1. ordered CdS0.5Se0.5(001) (space group Pmmn, no. 59), 7.8 Å thick layer: r2SCAN+rVV10 conduction band minimum below the vacuum level 4.90 eV
2. Sc-Ru-Pd compound Sc5RuPd4 (space group P4/mmm, no. 123): PET-OMat-S (machine-learned potential) K_0 114 GPa